Simulation summary

Fe2Pd8Au (C2/m); DFT (r2SCAN); mean atomic volume: 14.8 Å3/atom
Cs2WSBr5 (I4mm), N replacing S, 1 in 4; DFT (r2SCAN); ΔE_sub: 0.49 eV
Ga4N2PAs (Pm), Zn replacing Ga (site 1 of 4), 1 in 16; DFT (r2SCAN); ΔE_sub: 0.43 eV
Sr4GaSi3 (Pmm2), Al replacing Ga, 1 in 4; r2SCAN+rVV10 (remark: doubtful: the average over energy may be far from the value at the Fermi level itself, and can even change the other way); DOS within ~0.4 eV of E_F: 0.334 states/eV per atom
CsBiSTe (R3m), (11-20) surface, 8.7 Å film; sX-LDA; ionisation energy: 4.51 eV
ilmenite-type ZnTiO3, Na replacing Ti, 1 in 8; optB86b-vdW (remark: doubtful: it includes the strain energy of another functional's geometry); ΔE_sub: 10.22 eV
LiAgHgBr4 (I-4); hybrid DFT (HSE06); B_0: 11 GPa
LaYMn4Si4 (P4/mmm), neutral Si-on-Mn antisite, 30-atom cell; DFT-PBEsol; DOS within ~0.4 eV of E_F: 0.642 states/eV per atom; degree of spin polarisation around E_F: -14.00 %; total magnetization of the cell: 18.91 μ_B; maximum site-projected spin moment: 2.014 μ_B
Hf2Ni4ZnAl (P-3m1); DFT-PBEsol; a: 4.042 Å; lattice constant c: 7.883 Å
Hf2TaSe3Te3 (Cm), ultrathin sheet, 1 layer; HSE06+D3(BJ); DOS within ~0.2 eV of E_F: 0.297 states/eV per atom
Si8P7N (Cm); MS-B86bl; directional harmonic mean hole mass ⟨1/m_h*⟩⁻¹: 0.433 m_e; median optical excitation energy: 4.267 eV
Cd6STe5 (P3m1), Ga replacing Cd (site 4 of 6), 1 in 18; DFT (r2SCAN); a: 4.554 Å; lattice constant c: 22.36 Å; average nearest-neighbor distance at the 4-coordinate dopant site: 2.750 Å; relative change in mean atomic volume: -0.178 %
K2ThAu2Te4(100) surface (C2/m), 8.1 Å film; revTPSS (remark: doubtful: it includes the strain energy of another functional's geometry); E_surf: 0.17 J m-2
Li2TlMnBr6(100) surface (P-1), 5.2 Å film; DFT (r2SCAN) (remark: doubtful: the cells may differ in a second way, such as a distortion that only some of them made, so their differences needn't come from the stated change); ionisation energy: 6.04 eV
Cs4Au2AsBi (Amm2); DFT-PBEsol; computed maximum gap around the Fermi energy: 0.933 eV; computed energy gap between occupied and unoccupied states: 0.933 eV
TiRuGe (Pnma), neutral Ru-on-Ti antisite, 24-atom cell, from the pure elements; DFT-PBEsol; formation enthalpy: 1.35 eV
BaGe3 (I4/mmm), neutral C interstitial, 32-atom cell; DFT-PBEsol; greatest distance moved by any host atom: 0.170 Å
wurtz-kesterite Cu2ZnSiS4, Ga replacing Si, 1 in 4; DFT (r2SCAN); ΔE_sub: 0.24 eV
Pt6Ni5Si (C2/m), Fe replacing Ni (site 3 of 3), 1 in 15; DFT (r2SCAN); a: 3.882 Å; b-axis length: 11.64 Å; lattice constant c: 7.039 Å; average nearest-neighbor distance at the 12-coordinate dopant site: 2.650 Å
theta-Al2O3(100) surface (C2/m), 11.5 Å film; HSE06@PBE; ionisation energy: 8.25 eV
ReTe2 (P-1), ultrathin sheet, 1 layer; r2SCAN+D3(BJ); electron effective mass: 1.08 m_e
Hf4C3 (R-3m); DFT (r2SCAN); formation energy from the elements: -1.00 eV atom⁻¹
La3RhPt2In3 (P-62m), (10-10) surface, 6.6 Å film; DFT-PBEsol; E_surf: 1.23 J m-2
Np2AsP (P4/mmm); hybrid DFT (HSE06); DOS within ~0.4 eV of E_F: 0.622 states/eV per atom; degree of spin polarisation around E_F: 79.89 %; maximum site-projected spin moment: 3.616 μ_B
LuSBr (Pmmn), As replacing S, 1 in 8; vdW-DF-C09; total magnetization of the cell: 1 μ_B; maximum site-projected spin moment: 0.547 μ_B
Mg5Y3 (Cmmm), Ca replacing Mg (site 3 of 3), 1 in 20; DFT (r2SCAN); a: 7.750 Å; b-axis length: 10.63 Å; lattice constant c: 5.237 Å; average nearest-neighbor distance at the 14-coordinate dopant site: 3.533 Å; relative change in mean atomic volume: 1.776 %
kononovite (NaMgSO4F), neutral vacancy on the F sublattice, 32-atom cell, from the pure elements; DFT (r2SCAN); formation enthalpy: 7.17 eV
Pd2Au3Sn2(010) surface (C2/m), 8.7 Å film; DFT-PBEsol (remark: doubtful); DOS within ~0.2 eV of E_F: 0.378 states/eV per atom
Ag2InGaTe4 (I-42m), neutral Ga-on-Ag antisite, 32-atom cell, from the pure elements; DFT-PBEsol; formation enthalpy: 0.70 eV
CaZn2GaAl, slab cut parallel to the (100) plane, about 10 Å thick ({100} on the underlying tetragonal axes), with In for the outermost Al; HSEsol; computed VBM–CBM gap: 0.00 eV
Cu2Ni2Zn4SiGe (P2/m); MACE-MPA-0 (machine-learned potential); B_0: 111 GPa
Mg3Y3Au2Ga(10-10) surface (P-62m), 19.7 Å film; DFT (r2SCAN); electron work function: 3.32 eV